amorphous SiO2 surface with 4.1 OH groups per nm², band of the Si-C stretch of C bonded to two C and Si (mixed with the C-C stretch of CH bonded to two C; bend of CH bonded to two C; one mode per cell) at the reacting site after the step O-H* + SiPh(OMe)3 → O-SiPh(OMe)2* + MeOH, simulation cell of 1.5 nm² by r²SCAN+rVV10 (remark: not checked against measurements; one small patch, and a learned potential made the glass; the product may have lower forms) → out-of-plane IR intensity per cell 14 km/mol
alpha-Al2O3, complex formed by a Ge substitutional on Al and a Ge substitutional on Al, charge +1, spin 1/2, about C3 symmetry, nucleus: O with 3 Al at 1.85 to 2.00 Å and 1 Ge at 1.89 Å, 1.89 Å from the atom with the most spin, mean of 3 alike by PBEsol on HSE06 geometries (remark: this charge is never the stable one) → Fermi contact hyperfine coupling a_iso of ¹⁷O -117 MHz, ¹⁷O dipolar hyperfine coupling T (A∥ = a_iso + 2T) -17.9 MHz, Voronoi spin population of the atom 0.110 electrons
reaction Ni(Me-amd)2* → Ni(CH3NC(CH3)NCH2)(Me-amd)* + H* on Al/Ni-terminated NiAl(110) precovered with 1.8 CH3CH(CH2)CH3 per nm², 1.64 nm² cell, Me-amd: N,N'-dimethylacetamidinate by rev-vdW-DF2 (remark: this method missed its lab check on clean surfaces' barriers) → forward barrier Ea,fwd, referenced to the adsorbed reactant 0.98 eV, energy of the activated complex relative to the reactant in the gas phase -2.38 eV, coverage-induced shift of the transition-state energy from its clean-surface value, both relative to the gas phase -0.15 eV
wurtzite GaN (space group P63mc), Sc on Ga's site next to interstitial F, charge 0, spin 1/2, about Cs symmetry, nucleus: Ga with 4 N at 1.95 Å, 1.95 Å from the atom with the most spin, mean of 2 alike by PBEsol on HSE06 geometries (remark: this charge is never the stable one; the isotropic part lacks core polarization) → Fermi contact term for ⁶⁹Ga -67.1 MHz, Ga-69 dipolar hyperfine constant A_dip (A∥ = A_iso + 2A_dip) -1.42 MHz
initially clean monoclinic WO3(001) with 5.5 O per nm² each replaced by 2 Br, cell area 1.08 nm² by r²SCAN+rVV10 (remark: a rebuilt layer, which a real surface needn't reach) → ⟨q_Bader⟩ before modification, lifted surface W bonded to 2 added Br 3.12 e, mean Bader charge after the modification, lifted surface W bonded to 2 Br of the added atoms 2.79 e, mean intact W–O back-bond length prior to modification for a raised surface W atom that binds 2 added Br 1.932 Å, mean d(W–O) of intact back bonds after modification (lifted surface W bearing 2 added Br) 1.931 Å
hydroxylated monoclinic HfO2(-111), with 2.3 terminal OH and 2.3 bridging OH per nm², band of the Hf-F stretch of F bonded to Hf and Mo (the higher in wavenumber of 2 such; 2 modes per cell) at the reacting site before the step O-MoF5* + H2O → O-MoF4(OH)* + HF (earlier: MoF6 binds at O-H and loses F as HF), 1.3 nm² cell by r²SCAN+rVV10 (remark: other bonds also changed, which the equation doesn't show) → average length of the stretching bonds 2.074 Å, bond-projected interatomic force constant in Cartesian coordinates 8.1 eV/Å²
a-InGaO (In:Ga = 2:1), O atom (neighbours In at 2.07 Å (which has 5 O), In at 2.07 Å (5 O), In at 2.09 Å (6 O)), pristine structure from quench run 6 by r²SCAN ΔSCF (remark: not checked against measurements; a learned potential made the glass) → O 1s binding energy relative to the average for oxygen in the defect-free film -0.44 eV
an extra Fe atom in hydrogenated amorphous silicon carbonitride (SiCN:H) with 39% H, Fermi level at mid-gap by r²SCAN+rVV10 on r²SCAN geometries (remark: not checked against measurements; the glass is a bond-switching model) → preferred charge state 0.00 e